Simulation summary

According to B3LYP-D4/C-PCM with 12 explicit outer waters, aqueous-phase [MoO3(C2H4NO2)]− (trigonal bipyramidal, singlet, ligand bound by 1 O on N and 1 carbonyl O, protonated at amide N; ligand, in any protonation state: acetohydroxamate) has a mean bond length from Mo to the ligand's O on N of 2.045 Å, a mean bond length from Mo to the ligand's carbonyl O of 2.244 Å, an average Mo–O(oxo) bond length of 1.742 Å, a total number of HBs donated to the outer solvating waters of 1 and a number of H-bonds accepted from outer-shell waters of 7.